Simulation summary

Crystal & Symmetry & Functional & Remark & ε_s & experimental value \\
\hline
tetragonal ordered Ge0.5Sn0.5O2 & I4_1md & GGA-PBEsol & doubtful & 16.4 & - \\
CdSiP2 & I-42d & GGA-PBEsol & doubtful & 13.4 & - \\
rock-salt MgS & Fm-3m & GGA-PBEsol & - & 14.6 & static permittivity 11 (rock salt) \\
cubic CsKLiAlH6 & F-43m & GGA-PBEsol & - & 12.9 & - \\
monoclinic Cs2CaZn2Se4 & C2/m & GGA-PBEsol & - & 10.5 & - \\
tetragonal HfGeO4 & P4/nbm & GGA-PBEsol & - & 20.4 & - \\
Na4Ag2SbBi & Amm2 & GGA-PBEsol & doubtful & 21.8 & - \\
dolomite-type CaB2SnO6 & - & GGA-PBEsol & - & 9.2 & - \\
KGeH3 & P21/m & GGA-PBEsol & - & 7.6 & - \\
triclinic MgZn5Ge3O12 & P1 & GGA-PBEsol & - & 8.2 & - \\
monoclinic Sn2SiGeN4 & Cm & GGA-PBEsol & - & 28.3 & - \\
tetragonal BaSrGe2N4 & I-4 & GGA-PBEsol & - & 17.1 & - \\
tetragonal ordered AlSb0.5P0.5 & P-4m2 & r²SCAN & doubtful & 10.8 & - \\
alpha-Li2O & - & GGA-PBEsol & - & 7.3 & static permittivity 8.1 (single crystal, 298 K) \\
rhombohedral Ti3Si5C8 & R3m & r²SCAN & - & 16.2 & - \\
BaSrTiSnO6 & F-43m & GGA-PBEsol & - & 41.3 & - \\
trigonal Rb2KTaNb2O9 & P3m1 & GGA-PBEsol & - & 43.8 & - \\
MgGaAlSe2S2 & C2 & GGA-PBEsol & - & 8.6 & - \\
orthorhombic Na2SnI2Cl2 & Cmmm & GGA-PBEsol & doubtful & 15.4 & - \\
rhombohedral Ca2BiSbO6 & R-3 & GGA-PBEsol & - & 22.7 & - \\
tetragonal Mg8S6TeSe & I-42m & GGA-PBEsol & - & 7.0 & - \\
triclinic Zn4Si3GeO12 & P-1 & GGA-PBEsol & - & 22.3 & - \\
tetragonal Y2GeMoO8 & I-4 & GGA-PBEsol & - & 17.3 & - \\
monoclinic Y2TaNbN4O2 & Pm & GGA-PBEsol & - & 27.4 & - \\
monoclinic AlGa3Si2O10 & Cm & GGA-PBEsol & - & 19.1 & - \\
MgZnGa2Al2O8 & Imm2 & GGA-PBEsol & - & 9.6 & - \\
monoclinic LiAgSb2O4 & Pm & GGA-PBEsol & - & 16.2 & - \\
trigonal MgSc2SnO6 & P-3m1 & GGA-PBEsol & doubtful & 14.3 & - \\
rock-salt CsF & Fm-3m & DFT-LDA & - & 8.2 & static permittivity 8.08 (NaCl structure, 300 K) \\
orthorhombic CdSiAsP & I2_12_12_1 & r²SCAN & - & 12.9 & - \\
rhombohedral La2ScAlO6 & R-3 & GGA-PBEsol & - & 33.7 & - \\
monoclinic CsUO3Cl & P2_1/m & r²SCAN & - & 9.6 & - \\